Crystal	Case	Theory	Remark	Result
polar orthorhombic (Pca21) ZrO2 with Ba on 3.12% of the cation sites and compensating vacancies on 1.56% of the O sites	(111) film at +2% biaxial strain, one quasi-random Zr31BaO63 cell	r²SCAN+rVV10	-	average dynamical charge of Ba, Born (transverse) 2.84 e; average dynamical charge of Zr, Born (transverse) 5.35 e; average dynamical charge of O, Born (transverse) -2.68 e
Ba-substituted polar orthorhombic ZrO$_{2}$ with Ba on 6.25% of cation sites and 3.12% of the O sites vacant to compensate it	(111) thin film under -2% biaxial strain, one quasirandom Zr$_{30}$Ba$_{2}$O$_{62}$ supercell	r²SCAN+rVV10	-	average dynamical charge of Ba, Born (transverse) 2.87 e; average dynamical charge of Zr, Born (transverse) 5.33 e; average dynamical charge of O, Born (transverse) -2.67 e
tetragonal (P42/nmc) phase of Hf$_{0.5}$Zr$_{0.5}$O$_{2}$ doped with Ba on 3.12% of cation sites, with 1.56% of the O sites vacant for charge compensation	polar-phase (001) in-plane lattice, ε$_{∥}$ = -1%, this phase in its lowest-energy epitaxial orientation, single quasirandom Zr$_{16}$Hf$_{15}$BaO$_{63}$ supercell	r²SCAN+rVV10	the tetragonal cell is distorted, and is tetragonal only on average	average dynamical charge of Ba, Born (transverse) 2.81 e; average dynamical charge of Hf, Born (transverse) 5.26 e; average dynamical charge of Zr, Born (transverse) 5.39 e; average dynamical charge of O, Born (transverse) -2.66 e